{"compound": "bromine-doped 2H-MoS2 (P63/mmc) at a doping level of 5.8×10²⁰ atoms/cm³ (1.56% S-site substitution)", "system": "bulk layered crystal, periodic array of neutral dopants, at the undoped r2SCAN+rVV10 lattice, a competing form, site symmetry 3m", "method": "r2SCAN+rVV10", "remark": "not checked against measurements", "energy relative to the preferred form with site symmetry m [eV]": 0.04, "average distance from Br to its nearest neighbors [Å]": 2.633, "displacement of the Br atom from its ideal lattice site [Å]": 0.28, "spin magnetic moment per dopant atom [μ_B]": 0.89}
{"compound": "4H-SiC (space group P6₃mc) with 1.56% of the C atoms replaced by S (7.6×10²⁰ cm⁻³)", "system": "periodic array of neutral dopants, site beside 4 Si (hexagonal), at the undoped r2SCAN lattice, second-lowest competing form, moved to the site beside 4 Si (quasi-cubic), site symmetry 3m", "method": "r2SCAN meta-GGA", "remark": "not checked against measurements", "energy relative to the preferred form with site symmetry m [eV]": 0.23, "average distance from S to its nearest neighbors [Å]": 2.204, "distance from S to its closest neighboring atom [Å]": 2.190, "longest S nearest-neighbor bond length [Å]": 2.209, "displacement of the S atom from its ideal lattice site [Å]": 0.00}